DFT results

r2SCAN+rVV10 run on Tl2MoO4 (C2) finished: shear modulus G = 12 GPa, Young's modulus E = 32 GPa
GGA-PBEsol run on cubic Ti₃Zn₂O (P4₁32, cubic) finished: volume = 13 Å³ per atom
r²SCAN run on SrAl2O4 (P63) finished: bulk elastic modulus = 88 GPa
r²SCAN run on Sc2SnSb (Cmcm), interstitial C finished: single-atom carbon binding energy in the host = -1.68 eV, volume occupied by a single inserted C atom = 10.8 Å3, change in the cell's net magnetic moment due to a single carbon interstitial = 0.00 μB
r²SCAN run on monoclinic La₂Th₂Ir₆O₁₉ (C2, monoclinic), neutral oxygen monovacancy finished: vacancy-induced Δμ_tot = -0.10 μB
r2SCAN+rVV10 run on AgHg2InS4 (Cm), (11-1) surface finished: specific surface energy = 0.4 J/m²
r²SCAN run on monoclinic AgPtTe₄ (P2/m, monoclinic) finished: shear modulus G = 24 GPa, Young's modulus E = 61 GPa
HSE06 run on monoclinic In₃SiCN₃ (Pm, monoclinic) finished: calculated E_gap = 1.9 eV